Ba2YHfO6 (barium yttrium hafnium oxide) (Fm-3m, No. 225), Mo substitutional on Hf, site fraction 1/4 by DFT (LDA) → mean density of states in a window of roughly ±0.4 eV centred on EF 0.619 states/eV per atom, total spin moment ms of the cell 0.004 μ_B, maximum spin magnetic moment on a single atom 0.000 μ_B
Zn7Ga3 intermetallic (P-1, No. 2) by mBEEF → mean density of states in a window of roughly ±0.4 eV centred on EF 0.254 states/eV per atom
UNi2As2 (uranium nickel arsenide) (P4/nmm, No. 129), (100) facet, t_film = 6.2 Å by DFT-r2SCAN (remark: doubtful: it includes the strain energy of another functional's geometry) → E_surf 1.01 J/m2
ScRhNiZn intermetallic (F-43m, No. 216), Fe substitutional on Ni, site fraction 1/8 by r²SCAN+rVV10 → ΔE_sub 1.38 eV
Cu2ZnSiS3Se (Cm, No. 8), Cd substitutional on Cu, site fraction 1/8 by DFT-r2SCAN → lattice parameter a 7.650 Å, b-axis lattice constant 7.578 Å, c 6.534 Å, average nearest-neighbor distance at the 4-coordinate dopant site 2.531 Å, change in average atomic volume 3.490 %
Na4CoO4 (sodium cobalt oxide) (P-1, No. 2), N substitutional on O (site 4 of 4), site fraction 1/16 by DFT-PBEsol (remark: not the ground state; doubtful: two programs disagree under PBEsol) → ΔE_sub 3.87 eV
ordered Sc2SiTe0.25Se0.75 (R-3m, No. 166) by DFT-PBEsol → Debye temperature from elastic constants 381.6 K
FeGa intermetallic (R-3m, No. 166), Si substitutional on Ga (site 1 of 3), site fraction 1/13 by N12 → mean density of states in a window of roughly ±0.4 eV centred on EF 0.810 states/eV per atom, spin polarization near EF -33.64 %, total spin moment ms of the cell 23.48 μ_B, maximum spin magnetic moment on a single atom 2.054 μ_B
Ca2PbI6 (P-31m) by rVV10 → atomic volume 41.0 Å^3/atom
Nb3S4 (niobium sulfide) (P6_3/m, No. 176), La substitutional on Nb, 16.7% La substitution by DFT-r2SCAN (remark: doubtful: the result may have an error that comes from the set-up or the analysis) → average nearest-neighbor distance at the 8-coordinate dopant site 2.998 Å
Pt2NiCuAl6 intermetallic (Cm, No. 8) by SevenNet-0 (machine-learned potential) (remark: without LO-TO splitting) → top zone-centre optical mode 350 cm⁻¹
PdCo2NiGe2 (palladium cobalt nickel germanide) (P3m1, No. 156), (11-20) facet, t_film = 4.0 Å by HISS (remark: doubtful) → WF 4.72 eV
Ta5Mo intermetallic (P4/mmm, No. 123), neutral O at an interstitial site, 24 atoms per supercell by DFT-PBEsol → mean density of states in a window of roughly ±0.4 eV centred on EF 0.956 states/eV per atom
ScAl2N3 (scandium aluminum nitride) (I-4m2, No. 119), Sn substitutional on Al, site fraction 1/10 by DFT-r2SCAN (remark: doubtful) → total spin moment ms of the cell 0.407 μ_B, maximum spin magnetic moment on a single atom 0.023 μ_B
LaCoC (lanthanum cobalt carbide) (P2_1/c, No. 14) by OFR2 (remark: doubtful: it includes the strain energy of another functional's geometry) → formation energy -0.35 eV atom⁻¹
ZrSHBr (R3m), sheet, 4 layers by r²SCAN+D3(BJ)-ATM → cleaving energy 0.51 J/m2
ordered Ga0.6Al0.4P0.2Sb0.8(11-20) surface (R3m, No. 160), t_film = 8.5 Å by AM05 (remark: doubtful: it includes the strain energy of another functional's geometry) → E_surf 0.51 J/m2
LaRuIrP2 (lanthanum ruthenium iridium phosphide) (P4/nmm, No. 129), (100) facet, t_film = 8.4 Å by vdW-DF-C09 (remark: doubtful: it includes the strain energy of another functional's geometry) → E_surf 1.90 J/m2
Fe2Pt intermetallic, (001)-oriented film, ca. 11 Å thick, outermost iron exchanged for nickel by DFT-PBEsol → mean density of states in a window of roughly ±0.2 eV centred on EF 0.891 states/eV per atom, spin polarization near EF -43.56 %, maximum spin magnetic moment on a single atom 2.808 μ_B
BaSr3Bi2S (I4mm) by r²SCAN+SOC → formation energy -1.46 eV atom⁻¹
Sc5SbSe5, (100)-oriented film, roughly 12 angstroms thick, using the ordered phase's crystallographic axes by vdW-DF2 → WF 4.16 eV
La2ZnCd2Ga2 (Cm) by DFT-PBEsol → mean density of states in a window of roughly ±0.4 eV centred on EF 0.610 states/eV per atom, shear modulus (VRH average) 31.42 GPa, Hill Young's modulus EH 81.17 GPa, mixing energy relative to La2Zn3Ga2 and La2Cd3Ga2 in the C2/m structure -4.191 meV atom⁻¹, Poisson's ratio (Hill) 0.292, polycrystalline P-wave velocity 3.804 km s⁻¹
ordered InP0.5As0.5 (Cm, No. 8) by DFT-HSE06 → calculated direct gap Eg,dir 0.822 eV
Mg4IrCu intermetallic (I422, No. 97), Pb substitutional on Mg, site fraction 1/32 by DFT-HSE06 (remark: doubtful: it includes the strain energy of another functional's geometry) → ΔE_sub 0.56 eV